SiCl(CH3)3 adsorbed on Co(0001) / detailed balance with unit sticking on r2SCAN+rVV10//rev-vdW-DF2 (remark: the same calculation in rev-vdW-DF2 missed its lab check on binding energies) / log10 k_des(200 °C) in s⁻¹ 9.5 / log10 k_des(300 °C) in s⁻¹ 10.5 / log10 k_des(400 °C) in s⁻¹ 11.2